{"formula": "Na2In2S3Te", "sg": "C2", "xc": "AM05", "directional harmonic mean hole mass ⟨1/mh*⟩⁻¹ [m_0]": 0.642}
{"formula": "C40 vanadium disilicide", "case": "uniaxially strained by -1% along [0001]", "xc": "TPSS", "density of states within about 0.2 eV of the Fermi energy [states/eV per atom]": 0.554}
{"formula": "As₃Na₄PTl₄", "sg": "P1", "xc": "PET-OMAD-S (machine-learned potential)", "VRH shear modulus G [GPa]": 9.87, "Hill-averaged Young's modulus [GPa]": 26.20, "Poisson's ratio (Hill)": 0.328, "polycrystalline longitudinal sound velocity [km s⁻¹]": 2.565, "transverse elastic wave velocity in the polycrystal [km s⁻¹]": 1.299, "Debye temperature from elastic wave velocities [K]": 143.5}
{"formula": "cobalt platinum bromide (CoPtBr₆)", "sg": "C2/m", "case": "alternating spin-up and spin-down (010) planes", "xc": "TASK", "maximum atom-resolved spin moment [μ_B]": 2.644}
{"formula": "cadmium copper oxide (CdCuO₂)", "sg": "I4̄2d", "xc": "r²SCAN-L", "magnetic moment [μB per atom]": 0.2}
{"formula": "Hg₆Mg₂S₅Se₃", "sg": "P3m1", "xc": "BEEF-vdW", "atomic volume [Å^3/atom]": 28}
{"formula": "intermetallic Hf₃Ga₂", "sg": "P4/mbm", "case": "+3% biaxial strain parallel to (001), zero out-of-plane strain", "xc": "r2SCAN meta-GGA", "density of states within about 0.2 eV of the Fermi energy [states/eV per atom]": 1.019, "E_strained − E_unstrained [meV/atom]": 28.98, "average of the two in-plane principal stresses (tension taken as positive) [GPa]": 7.420}
{"formula": "LaNO₂Zr", "sg": "Imma", "xc": "DFT (PBEsol)", "energy relative to the Pmma phase [meV/atom]": -92.87}
{"formula": "ZrV2Te4", "sg": "Cm", "xc": "DFT (PBEsol)", "maximum atom-resolved spin moment [μ_B]": 2.012}
{"formula": "Ba2CuOsO6", "sg": "I4/m", "xc": "DFT (PBEsol)", "cell length a [angstrom]": 5.585, "unit-cell parameter c [angstrom]": 8.483, "density ρ [g/cm3]": 7.837, "mean NN distance [angstrom]": 2.102, "d_min(O–first shell) [angstrom]": 1.910, "maximum first-shell bond length around oxygen [angstrom]": 2.046}
{"formula": "intermetallic La₉Co₂Sn₃", "sg": "P3̄m1", "xc": "DFT (PBEsol)", "calculated band-gap energy [eV]": 0.0}
{"formula": "Sc6AlGaO", "sg": "I-4m2", "xc": "r2SCAN meta-GGA", "atomic volume [Å^3/atom]": 19}
{"formula": "BaCl₅ILiY", "sg": "P1", "xc": "TASK", "electron effective mass [m_0]": 2.39}
{"formula": "potassium lithium manganese oxide (KLiMnO₂)", "sg": "C2/m", "case": "ferromagnetic order", "xc": "LDA+U", "magnetic moment [μB per atom]": 1.0}
{"formula": "sodium barium lanthanum bromide (NaBaLaBr₆)", "sg": "P3", "xc": "B3LYP", "calculated band-gap energy [eV]": 5.2}
{"formula": "CCoIrMgRu", "sg": "Pmmm", "xc": "r2SCAN meta-GGA", "bulk modulus B0 [GPa]": 239}